an Ru atom dissolved interstitially in amorphous SrTiO₃ (charge +3, Fermi level at mid-gap, mean over cells' lowest sites) was studied in HSE06 on r²SCAN geometries (remark: not checked against measurements; a learned potential made the glass), where its solution energy (against a free Ru atom) equals -4.17 eV.
Within DFT (r2SCAN), the point defect Nbᵢ in zirconium disilicide (Cmcm, No. 63) (remark: not checked against measurements) is found to have a solution energy (against bulk Nb) of 2.44 eV.
Within DFT (r2SCAN), the point defect Nᵢ in niobium trialuminide (I4/mmm, No. 139) (most stable site, N next to 5 Al and 1 Nb, N taken from N2 gas) (remark: not checked against measurements) is found to have a solution energy (without zero-point energy) of 0.70 eV and a solution energy (with zero-point energy) of 0.72 eV.
Within DFT (r2SCAN), the point defect Cdᵢ in zirconium carbide (Fm3̄m, No. 225) (remark: not checked against measurements; it pushes an atom of C off its site) is found to have a solution energy (against bulk Cd) of 7.94 eV.
Within PBEsol on r²SCAN geometries, the point defect Si_Ir in iridium oxide (P4₂/mnm, No. 136) (remark: not checked against measurements) is found to have a solution energy (against bulk Si and bulk Ir) of -4.68 eV.
Carbon trapped by the nitrogen vacancy in Ta₄N₅ (I4/m, No. 87) (the lowest of the inequivalent N sites, C next to 5 Ta, including the vacancy's formation, C taken from CH4 with release of H2, removed N referred to the pure element) was studied in r²SCAN+rVV10 on rescaled r²SCAN geometries (remark: not checked against measurements), where its solution energy (without zero-point energy) equals 2.62 eV and its solution energy (with zero-point energy from r2SCAN) equals 2.08 eV.
Within DFT (r2SCAN), an Hf atom dissolved interstitially in amorphous Cu₅₀Zr₅₀ (relaxed from the largest voids, mean over sites) (remark: not checked against measurements; a learned potential made the glass) is found to have a solution energy (against bulk Hf) of 0.79 eV.
Rh on Hf's site in HfB2 (P6/mmm) was studied in PBEsol on r²SCAN geometries (remark: not checked against measurements; may not be converged with the cell's size), where its solution energy (against bulk Rh and bulk Hf) equals 4.87 eV.